Simulation summary

VPtB5P6O26 (P2); r²SCAN; formation energy -2.32 eV per atom
V2FeO6 (C2/c); r2SCAN+U; formation energy -2.14 eV per atom; vs measured: V2FeO6 (phase not stated): formation enthalpy -1899 kJ/mol (298 K)
AlNiSi (Cmce); r²SCAN; formation energy -0.43 eV per atom
Al3Ge (Pmma); r²SCAN; formation energy 0.08 eV per atom
Zn3CdSe4 (P2_1); r2SCAN+rVV10; formation energy -0.80 eV per atom
VInZnO4F2 (Pna2_1); r²SCAN; formation energy -2.38 eV per atom
BeSnP2 (I-42d); r²SCAN; formation energy -0.30 eV per atom
CuCd2InSe4 (I-42m); r2SCAN+rVV10; formation energy -0.62 eV per atom